When rhombohedral La$_2$PbSnO$_6$ (R$\bar{3}$) is calculated with PBE+U, the lowest optical phonon at the zone centre (negative if imaginary) is 73.63 cm⁻¹.

We ran PBE+D3(BJ) on HfNCl (R-3m) (+1% biaxial strain in the (0001) plane) and found that its lowest optical phonon at the zone centre (negative if imaginary) is 107.5 cm⁻¹, its mean electronic relative permittivity is 5.129, its long-wavelength refractive index (mean over directions) is 2.265 and its birefringence (extraordinary less ordinary index) is -0.359.

When an atomically thin sheet of ordered MoSe$_{0.5}$S$_{1.5}$ (biaxial in-plane strain ε = +0.8%) is calculated with GFN1-xTB (tight binding), the lowest optical phonon at the zone centre (negative if imaginary) is 104.7 cm⁻¹.

When Hg2SeTe (P3m1) is calculated with DFT (PBE), the lowest optical phonon at the zone centre (negative if imaginary) is 16.73 cm⁻¹.

We ran PET-OMat-S (machine-learned potential) on ZrNiAuIn (P4mm) and found that its lowest optical phonon at the zone centre (negative if imaginary) is 59.30 cm⁻¹.

We ran DFT (PBEsol) on 2H-GaAs ((10$\bar{1}$0)-plane biaxial strain: +1%) and found that its lowest optical phonon at the zone centre (negative if imaginary) is 55.59 cm⁻¹.

We ran PET-OMat-S (machine-learned potential) on rhombohedral Ru$_2$Cu$_5$Al$_5$ (R3) and found that its lowest optical phonon at the zone centre (negative if imaginary) is 78.54 cm⁻¹.

We ran PET-OMat-S (machine-learned potential) on cubic ScPtCdAl (F$\bar{4}$3m) and found that its lowest optical phonon at the zone centre (negative if imaginary) is 93.19 cm⁻¹.